Simulation summary

Compound & Case & Method & Computed widest gap near the Fermi level [eV] & Computed gap between filled and empty levels [eV] & Net spin moment of the cell [μB] & Largest spin moment on one atom [μB] \\
\hline
AlF$_7$MgNa$_2$ weberite & neutral $\mathrm{V_{Na}}$ (4-fold site), 44 atoms/cell & DFT-HSE06 & 8.947 & 0.000 & 1 & 0.132 \\